First-principles data

| crystal | symmetry | case | theory | theoretical energy of the lowest unoccupied state relative to the highest occupied state [eV] |
|---|---|---|---|---|
| orthorhombic dicesium trisulfide (Cs₂S₃) | Cmc2₁, no. 36 | substitutional arsenic impurity at the sulfur site (7-fold site), 5.56% As doping | PBE | 0.634 |